First-principles data

crystal  space group  method  bulk modulus [GPa]
Li3CrO3H3  R3  PBEsol  49